- α-cristobalite SiO2(101) with 4.9 single silanols per nm², C atom (in C4H9O2Sb; bonded to H, O and C) of the adsorbed product of the step O-Sb(OEt)2* + H → O-Sb(OEt)(OCHMe)* + H2 (earlier: Sb(OEt)3 binds at O-H and loses OEt as EtOH), coverage 0.61 per nm²: HSE06 ΔSCF on r2SCAN+rVV10 geometries (remark: its lab check passed, but had no case like this; the product may have lower forms; less sure, as electrons probably drifted into a level that the hole pulls down; about the mean of a spin-split line) core-level C 1s binding energy (from the vacuum level of the adsorbate-free surface, calibrated to one measured line) 291.14 eV
- 4H-carborundum, boron–beryllium defect pair (B_C–Be_Si), 4H polytype, charge -2, spin 1/2, on the hexagonal site of Si and the quasi-cubic site of C, about Cs symmetry, nucleus: Si with 3 C at 1.89 to 1.91 Å and 1 B at 1.91 Å, 1.91 Å from the atom with the most spin: r2SCAN on HSE06 geometries net spin on the atom (in its Voronoi cell) 0.014 electrons
- Ag substituting for Al at the Σ5 (310)[001] symmetric tilt grain boundary in CsCl-type RhAl, one solute atom per 0.84 nm²: RPBE (remark: not checked against measurements) Rice-Wang change in the work of separation per solute atom (negative if embrittling) (solute left where the cleavage finds it) -0.03 eV
- Zn diffusion along the coincidence interface of Cu(001) with TiN(001), periodic interface cell with 13:9 surface cells, 33.7° between the lattices, TiN strain 1.5% × 1.5%: r2SCAN (remark: this method missed its lab check; an idealized interface) migration barrier of the pair of substitutional Zn and a vacancy on Cu sites (along [110]) 0.71 eV, migration barrier of the pair of substitutional Zn and a vacancy on Cu sites (along [-110]) 0.71 eV, migration barrier of the Zn interstitial or interstitialcy (along [110]) 1.08 eV, migration barrier of the Zn interstitial or interstitialcy (along [-110]) 1.08 eV
- the reaction CHCHCHCHC* → CCHCHCHC* + H* on Si-terminated Mo5Si3(110): r2SCAN+rVV10//rev-vdW-DF2 (remark: the same calculation in rev-vdW-DF2 missed its lab check) activation barrier from the adsorbed reactant 0.73 eV
- the aqueous cleavage of the Al-P bond of Al(OH)2(H2O)-PH2 (a cluster model of AlP) by HF, 3 further explicit waters, etchant at 1 mol/L, a path on which the metal first binds the new group: PBE0-D3(BJ)/SMD//B3LYP-D4 (remark: this method missed its lab check; the change with temperature is unreliable; the metal has fewer neighbors than in many solids, so may react far more easily than its film; the metal may hold too few waters; ωB97M-V's barriers on metals are below measured ones) log10 of the Eyring rate per bond in s⁻¹ (80 °C, 1 mol/L of etchant) 6.6
- lone Ir adatom on bare wurtzite ZnO(10-10): HSE06//r2SCAN+rVV10 (remark: the same calculation in r2SCAN+rVV10 missed its lab check on barriers; the adatom is metastable, as it's lower once it enters or rearranges the surface; it may sink or react before it hops; assumes that the spin changes freely along the path) hopping diffusion barrier in the easiest direction 0.427 eV, hopping diffusion barrier in the second easiest direction 1.283 eV
- amorphous InGaZnO_x (In/Ga/Zn molar ratio 3/1/1), O atom (bonded to 3 In; 1.60 Å from the defect) at interstitial H (charge -1; as a hydroxyl; nearest metals Zn at 2.3 Å, In at 2.4 Å, In at 2.5 Å, In at 3.0 Å and In at 3.2 Å): LAK on r2SCAN geometries (remark: such values missed their lab check; a learned potential made the glass; it may ionize in a larger cell; metals trap two of the electrons, and in HSE06 such forms are almost never as stable as charge +1) quadrupole coupling C_Q of ¹⁷O 4.14 MHz
- the reaction MoH2Cp2* → MoHCp2* + H* on Mo(321) precovered with 10.8 O per nm², 1.67 nm² cell: harmonic transition-state theory on RPBE//rev-vdW-DF2 (remark: no saddle, as the path falls straight to the products; may be too fast, as any rise to the separated fragments isn't counted) log10 of the reaction probability per collision from the gas (300 °C, if the layer doesn't block it) -15.5
- baddeleyite (zirconium(IV) oxide), substitutional gallium on the zirconium site (Ga_Zr), charge +2, spin 3/2, about C1 symmetry, nucleus: Zr with 7 O at 2.02 to 2.29 Å, 2.29 Å from the atom with the most spin: DD-PBE0 on HSE06 geometries (remark: a lower, rearranged state exists) quadrupole coupling eQVzz/h of ⁹¹Zr -45.1 MHz, net spin on the atom (in its Voronoi cell) -0.022 electrons
- monolayer WS2, one impact of a neutral 5 eV Cl atom, incident along the normal, aimed at a point 0.1 Å from the highest W atom, on a line that passes 1.77 Å from S at the top and 1.80 Å from S at the top, slab at 0 K: r2SCAN molecular dynamics (remark: not checked against measurements; one trajectory, not a mean) number of the slab's bonds left broken 0.00
- ferroelectric orthorhombic (Pca2_1) ZrO2 with 3.12% uncompensated oxygen vacancies (per O site), (001) film, in-plane strain -2% (biaxial), Zr32O62 cell, uniform P → −P via Pbcm, O ions crossing cation planes: PBEsol (remark: not checked against measurements) switching barrier 103.7 meV per formula unit, energy of the reversed state relative to the start, with the dopants left in place 2.4 meV per formula unit, spontaneous polarization (half the charge switched along c) 63.4 μC/cm²
- reaction Co(iPr-amd)2* + O* → Co(iPr-amd)* + CH3CH(CH3)NC(CH3)(O)NCH(CH3)CH3* on Co(0001), iPr-amd: N,N'-diisopropylacetamidinate: rev-vdW-DF2 (remark: this method missed its lab check; close to its periodic image, so may depend on the cell's size; the barrier may be too low, as DFT didn't follow the whole path; the barrier may be far too high, as the path may not begin at the reactant's lowest pose; only an estimate, as no saddle converged) activation barrier from the separately adsorbed reactants 2.36 eV
- decomposition of surface-bound N2H4 to surface-bound NH2NH and H on Ru(10-15) with 5.9 coadsorbed C2H5 per nm², 1.35 nm² surface supercell: harmonic transition-state theory on optB88-vdW//rev-vdW-DF2 (remark: the same calculation in rev-vdW-DF2 missed its lab check on clean surfaces' barriers; the layer has a lower arrangement that the search missed; the barrier may be too high, as the path starts above the reactants' lowest state; the search may have missed a lower arrangement of the layer; any barrier to entering the layer is left out) log10 of the reaction probability per collision from the gas (300 °C, if the layer doesn't block it) -2.9
- gaseous FeCpEt(CO)2⁻, doublet, anion of: dicarbonyl(cyclopentadienyl)(ethyl)iron: r2SCAN-D4//ωB97X-D3(BJ) electronic energy of the quartet relative to the doublet 0.79 eV
- LuCu2 [Imma]: PBEsol (remark: not checked against measurements) product ρλ of resistivity and mean free path (constant mean free path, along a) 8.45 ×10⁻¹⁶ Ω m², product ρλ of resistivity and mean free path (constant mean free path, along b) 15.0 ×10⁻¹⁶ Ω m², product ρλ of resistivity and mean free path (constant mean free path, along c) 15.3 ×10⁻¹⁶ Ω m², product ρλ of resistivity and mean free path (constant mean free path, averaged over directions) 12.0 ×10⁻¹⁶ Ω m²
- interstitial Cl near the interface of amorphous SiO2 on amorphous InGaZnO4, 0.1 Å into the amorphous InGaZnO4 from interface 2, bonded to 1 O at charge +1, bonded to 1 In + 1 Si at charge -1: TASK (remark: one site in one model; a metastable level in HSE06; the glass itself may hold the carrier; the same calculation in HSE06 missed its lab check) transition level above valence band of amorphous InGaZnO4 (+1/0) 0.91 eV
- MgZnO2 (space group 26, Pmc2₁) with an H concentration of 6.6×10²⁰ cm⁻³ on O sites (1.56% of them), ordered alloy, periodic array of neutral dopants, site beside 2 Mg and 2 Zn, at the undoped r2SCAN lattice, site symmetry m, no spin-orbit coupling: TASK on r2SCAN geometries (remark: the same calculation in HSE06 missed its lab check; another form is close in energy, and other methods may prefer it; the Fermi level is uncertain) Fermi level above the valence band edge 4.377 eV, rise of the absorption edge 0.605 eV
- aqueous HF + Si(NH2)3(NHSi(OH)3) reaction that gives Si(NH2)4 + SiF(OH)3, 1 mol dm⁻³ in pure water, undissociated forms, no explicit solvent: DLPNO-CCSD(T)/CBS//B3LYP-D4 plus ωB97M-V/SMD solvation (remark: checked against only a few measurements; the continuum hydrates HF too weakly) Gibbs energy of reaction at 25 °C -67.8 kJ/mol
- layered hexagonal Al0.75Sc0.25N (layers constrained to be planar) co-doped with 8.33% Be on the cation sublattice and 8.33% O on the anion sublattice, cell and ions relaxed to zero stress, single Al32Sc12Be4N44O4 SQS cell: r2SCAN+rVV10 (remark: the same calculation in HSE06 missed its lab check) calculated band gap (counting any defect levels) 2.34 eV
- Ir interstitial in amorphous SiOCN with an H content of 11%, EF = Eg/2 above the VBM: HSE06 on r2SCAN geometries (remark: not checked against measurements; the glass is a bond-switching model) most stable charge state 0.00 e
- clean Si(001)-2×1, reaction Si(SiH3)4(g) → Si(SiH3)3* + SiH3* (dissociative adsorption; the two halves go to facing atoms of two dimer rows) at whichever two nearby dimer atoms give the lowest path (bare Si and bare Si), 2.36 nm² cell: HSE06-D3(BJ)//r2SCAN+rVV10 (remark: not checked against measurements; other bonds change too) reaction energy (from the separated reactants to the product) -4.69 eV
- β-Ga2O3 [C2/m], Sr on Ga's site, charge 0, spin 1/2, on the Ga site with 6 O at a mean 2.00 Å, about C1 symmetry, nucleus: Ga with 6 O at 1.93 to 2.06 Å, 4.1 Å from the atom with the most spin: PBEsol on HSE06 geometries (remark: a lower, rearranged state exists; the isotropic part lacks core polarization) isotropic ⁶⁹Ga hyperfine coupling a -22.5 MHz, axial ⁶⁹Ga hyperfine coupling b (A∥ = a + 2b) 1.98 MHz
- hexagonal tantalum disilicide [#180], freestanding NW (wire axis ∥ [2-1-10], D = 0.59 nm), periodic Ta3Si6 cell of 9 atoms, current parallel to the wire, at 300 K: r2SCAN (remark: not checked against measurements; partly reconstructed from the ideal cut; very sensitive to the Fermi level) ballistic conductance 1.04 G₀, ballistic conductance per cross-sectional area 0.297 ×10¹⁵ S/m², ratio to the bulk's ballistic conductance per area 0.797, ratio to the bulk's conductivity (at the same constant relaxation time) 1.09
- layered hexagonal GaN alloyed with Sr and Si (4.17% and 4.17% of the cation sublattice, respectively), flat layers imposed, cell and ions relaxed to zero stress, single Ga44Sr2Si2N48 SQS cell: r2SCAN (remark: the same calculation in HSE06 missed its lab check) calculated band gap (counting any defect levels) 1.72 eV
- reaction TaH2Cp2* → TaHCp2* + H* on N-terminated ε-TaN(10-11): rev-vdW-DF2 Ta-H distance in the transition state (breaking bond) 2.47 Å, magnitude of the transition state's imaginary frequency (rigid slab) 750 cm-1, net Bader charge on the adsorbate in the transition state -0.94 e, zero-point correction to the forward barrier -0.12 eV
- reaction Ir(MeCp)(cod)* + O* → Ir(MeCp)* + cyclo[CH(O)CH2CH2CHCHCH2CH2CH]* on Ir(111) precovered with 5.0 O per nm², 1.61 nm² cell, cod: 1,5-cyclooctadiene: harmonic transition-state theory on rev-vdW-DF2 (remark: this method missed its lab check on clean surfaces' barriers; DFT didn't follow the whole path; may be too fast, as any rise to the separated fragments isn't counted) log10 of the forward rate constant in s⁻¹ (200 °C, per site at unit coverages) -9.7, log10 of the forward rate constant in s⁻¹ (300 °C, per site at unit coverages) -5.4, log10 of the forward rate constant in s⁻¹ (400 °C, per site at unit coverages) -2.4
- saddle point for cleavage of the Sn-O bond of the Sn(OH)3-OSn(OH)3 model cluster of SnO2 by H2O, in aqueous solution, 3 further explicit waters, in pure water, hydrolysis; at this point: Sn-O breaks: ωB97M-V/SMD//B3LYP-D4 Sn-O Wiberg bond order (bond to the leaving group) 0.06
- reaction Al(CH3CH(CH2)CH3)3Cl* + Co(tmeda)Cl* → Co(CH3CH(CH2)CH3)(tmeda)Cl* + Al(CH3CH(CH2)CH3)2Cl* on Al/Co-terminated CoAl(110), tmeda: tetramethylethylenediamine: harmonic transition-state theory on rev-vdW-DF2 (remark: this method missed its lab check on barriers; a bond is so stretched that an adsorbate may be little more than its pieces; only an estimate, as no saddle converged) log10 of the backward rate constant in s⁻¹ (300 °C, per site at unit coverages) -10.6
- amorphous InGaZnO_x (In/Ga/Zn molar ratio 4/1/1), Zn atom (bonded to 5 O; 3.50 Å from the defect) at interstitial H (charge +1; as a hydroxyl; nearest metals In at 2.5 Å, In at 2.6 Å, In at 2.6 Å, In at 2.7 Å and Ga at 2.8 Å): LAK on r2SCAN geometries (remark: such values missed their lab check; a learned potential made the glass; the sign means little, as η is near 1) quadrupole coupling C_Q of ⁶⁷Zn -18.8 MHz
- substitutional Cl on an Si site at the coincidence interface between tetragonal MoSi2(110) and Ru(0001), solute replacing Si at its most open site, area per solute 1.24 nm², 7:19 surface unit-cell matching, misorientation 4.2°, Ru ε = 1.6% / 1.3%: r2SCAN (remark: not checked against measurements; an idealized interface, with no sites tried inside the Ru) segregation energy from a substitutional site in bulk MoSi2 (negative if bound) -0.87 eV
- reactant complex of the gas-phase insertion NbH3Cp2 + SiF2 → NbH2(SiHF2)Cp2, singlet state: PW6B95-D3(BJ)//ωB97X-D3(BJ) (remark: not checked against measurements) enthalpy at 298 K relative to the separated reactants -64.0 kJ/mol